Simulation summary

monoclinic Co2GeSi(001) [P21], 4.5 Å thick film by r²SCAN => mean distance to the nearest neighbour 2.270 Å, distance between the film's outermost nuclei 3.701 Å, shortest distance between two atoms 2.201 Å